diamond cubic silicon (space group Fd-3m, No. 227), Fe interstitial (Fe_{i}), charge 0, spin 1, about Td symmetry, nucleus: Si with 4 Si at 2.35 to 2.36 Å, 4.72 Å from the atom with the most spin, mean of 4 alike; r2SCAN on HSE06 geometries (remark: the isotropic part lacks core polarization); isotropic hyperfine interaction with the ²⁹Si nucleus: 1.40 MHz; anisotropic ²⁹Si hyperfine constant b (A∥ = a + 2b): -0.23 MHz